Simulation summary

According to DFT (LDA), ordered Ta2.5Nb1.5Au (Amm2, no. 38) (remark: doubtful: it includes the strain energy of another functional's geometry) has a mixing enthalpy with respect to Fmmm Ta4Au and Fmmm Nb4Au of -4.497 meV/atom.